First-principles data

ordered Sn₀.₅Ge₀.₅Se in Pm was studied in vdW-DF3-opt2, where its E_exf equals 32.0 meV/Å^2. Zr₃CS₄ in R-3m was studied in DFT-r2SCAN, where its ΔEf equals -1.51 eV atom⁻¹. Ni15VSi8O32 in Cm was studied in r²SCAN+U, where its magnetic moment equals 0.00 μB per atom. Hf₂NbMo₂C₄H in C2/m was studied in DFT-PBEsol, where its bulk modulus B equals 262 GPa. Within DFT-r2SCAN, Sr₂TiGeO₆ in Fm-3m is found to have an EST (hole) of 0.20 eV and an energy of the self-trapped hole level above the valence band maximum of 1.21 eV. Within DFT-r2SCAN, the (211) face of V₃WNi₂N in Fd-3m (spin-restricted) is found to have a surface energy of 2.87 J/m^2. Y5Ru3 in P63/mcm was studied in DFT-PBEsol, where its volume per atom equals 22.3 Å^3/atom. Ba3PdRu2O9 in P63/mmc was studied in DFT-r2SCAN, where its bulk modulus B equals 113 GPa. Within DFT-HSE06, RbBaZrNbO6 in P4/nmm is found to have a calculated E_gap of 3.74 eV. Within DFT-r2SCAN, NaCoAl4 in Pmma is found to have a modulus of rigidity (G) of 40 GPa and a Young's modulus of 101 GPa. Within DFT-r2SCAN, β-CdP2 in P43212 is found to have a ΔEf of -0.20 eV atom⁻¹. The (13-2) surface of BaMg2AlSb3 in C2/m was studied in r²SCAN+rVV10, where its surface energy equals 0.57 J/m^2. CsCeZnS₃ in Cmcm was studied in DFT-r2SCAN, where its modulus of rigidity (G) equals 14 GPa and its Young's modulus equals 36 GPa. Within DFT-r2SCAN, the (311) face of L21 Fe₂NbAl (spin-restricted) is found to have a surface energy of 3.49 J/m^2. Within r²SCAN+rVV10, Pt₂CuAl in I4/mmm is found to have a magnetic moment of 0.00 μB per atom. Within r²SCANh, In₈Ga₂₄P₃₁N in P1 is found to have a volume per atom of 21.1 Å^3/atom. Within r²SCAN+rVV10, strontium metasilicate (SrSiO₃) in P2₁2₁2₁ is found to have a ρ of 3.89 g/cm^3, an energy relative to competing phases of 39 meV/atom and an E_coh per atom of 6.34 eV atom⁻¹. When SrSiO3 (hexagonal SrSiO3) is measured, the density is 3.65 g/cm³ (single crystal). YAgPd₆O₈ in Pm-3 was studied in DFT-r2SCAN, where its volume per atom equals 12.0 Å^3/atom. Within DFT-r2SCAN, Au₆AlS₂ in P2₁/m (remark: the magnetic order is undecided) is found to have a largest atomic magnetic moment of 0.07 Bohr magnetons, a magnetisation μ0M of 0.01 T and a Fermi-level spin polarization magnitude of 19 %. Within r²SCAN+rVV10, Cs₃SeS₄ in P-1 is found to have a volume per atom of 33.8 Å^3/atom. Within r²SCAN+rVV10, GaAlS₃ in R3m is found to have a bulk modulus B of 47 GPa. Ti₃₃Ge₂Si₁₃ in F222 was studied in DFT-r2SCAN, where its bulk modulus B equals 130 GPa. Within r²SCAN+rVV10, the (12-32) face of HgBe₃I₆ in R-3 (remark: perhaps lowered by a distortion) is found to have a surface energy of 0.18 J/m^2. The (001) face of Ruddlesden-Popper SrLa₂Al₂O₇ was studied in DFT-r2SCAN, where its surface energy equals 0.98 J/m^2. Ag₂ZnGeS₄ in Pc was studied in DFT-r2SCAN, where its magnetic moment equals 0.00 μB per atom. Cd₂Sn₂Sb₃P in C2 was studied in the study of doping limits (r²SCAN+rVV10, against HSE06's band edges), where its CBM energy minus n-type Fermi-level pinning energy equals -0.36 eV and its lowest Fermi level attainable by p-type doping, referenced to the VBM equals -0.13 eV. Within DFT-r2SCAN, zinc metaborate (ZnB₂O₄) in I-4 is found to have a bulk modulus B of 201 GPa. The (2-1-13) surface of (XeF2)(TeF6) in R-3 was studied in r²SCAN+rVV10, where its surface energy equals 0.09 J/m^2. magnesium indium selenide (MgIn₂Se₄) in Imma was studied in DFT-r2SCAN, where its ε∞ (r2SCAN) equals 8.10. CsTh₂P₃ in P-3m1 was studied in HSE06 with spin-orbit coupling, where its calculated E_gap equals 1.30 eV. LiSrBeO(BO₃) in P31c was studied in DFT-r2SCAN, where its ρ equals 3.42 g/cm^3, its energy relative to competing phases equals 74 meV/atom and its E_coh per atom equals 5.88 eV atom⁻¹. The (010) face of BaAc₄NiS₄ in Cmcm (spin-restricted) was studied in DFT-r2SCAN, where its surface energy equals 0.35 J/m^2.